Calculated properties

formula, symmetry, case, theory, remark, result
Pb3CdSTe3, R3m, -, hybrid DFT (HSE06), doubtful, electron band mass 0.21 m_e
Y3Zn, P4/mmm, -, DFT (PBEsol), -, heat of formation -0.16 eV/atom
Zn3SnSe4, I-42m, -, DFT (r2SCAN), -, hole eff. mass (directional harmonic avg.) 0.640 m_e
Ca2Ag, I4/mmm, -, DFT (r2SCAN), -, ρ(300 K) 12.8 micro-ohm cm
IrAg2CuAl4, P3m1, uniaxial strain ε = -0.8% along [11-20], hybrid DFT (HSE06), -, calculated E_g 0.00 eV
KLiCu2Br4, I222, -, PET-OMAD-S (machine-learned potential), without LO-TO splitting, highest-frequency Γ mode without LO–TO splitting 305 cm-1
W2MnSe4Te2, P3m1, -, rVV10, not the ground state, calculated E_g 0.00 eV
Ba2GeSe4, P2_1/m, -, DFT (r2SCAN), -, heat of formation -1.60 eV/atom
LaCu2BiO2Se2, P4mm, +1% (100) biaxial strain, DFT (r2SCAN), without LO-TO splitting, highest-frequency Γ mode without LO–TO splitting 426 cm-1
AgSbSe2, Pnma, at the lattice parameters of AgSbS2, DFT (PBEsol), doubtful, ε_∞ (isotropic average) 18.70; static refractive index n(0) averaged over directions 4.324
CaNiAgSi2, I-4m2, -, DFT (r2SCAN), -, DOS near E_F (about ±0.2 eV) 0.503 states/eV per atom
YZrNi4Al2, P-6m2, -, HSE12s+SOC, -, V/N 15.3 Å3/atom
TiV4AlC2, P-6m2, -, optB86b-vdW, -, DOS near E_F (about ±0.2 eV) 0.937 states/eV per atom
Co2Sn3Pb, Fmm2, pressurized to 8 GPa, PET-OMat-S (machine-learned potential), -, frequency of the lowest Γ-point optical mode (negative values denote imaginary frequencies) 103.0 cm-1
Lu3CuO6, P-1, -, r2SCAN+D4, -, electron band mass 1.68 m_e
W6IrNi, Pm-3, at the lattice parameters of Nb6IrNi, rev-vdW-DF2, -, DOS near E_F (about ±0.2 eV) 1.327 states/eV per atom